Calculated properties

When substitutional Hg on the Ag site (site 2 of 2) in MgAg$_2$SnSe$_4$ in I-4, no. 82 (sublattice concentration 1/8) is calculated with HSE06, the theoretical widest band gap in the vicinity of the Fermi level is 0.914 eV and the theoretical highest occupied to lowest unoccupied eigenvalue gap is 0.000 eV.

We ran HSE06 on substitutional Si on the In site in Ba$_3$In$_2$P$_4$ in C2/c, no. 15 (sublattice concentration 1/8) and found that its theoretical widest band gap in the vicinity of the Fermi level is 1.744 eV and its theoretical highest occupied to lowest unoccupied eigenvalue gap is 0.000 eV.